1. In0.5Ga0.5P(110) clean surface, reaction AsH3(g) → AsH2* + H* (dissociative adsorption; AsH2 goes to the Ga atom and H to the P atom) at two bonded surface atoms (bare Ga and bare P), lateral cell area of 1.36 nm²: r2SCAN+rVV10 (remark: one random arrangement of the alloy) length of the newly formed As-Ga bond in the product 2.44 Å, length of the newly formed H-P bond in the product 1.42 Å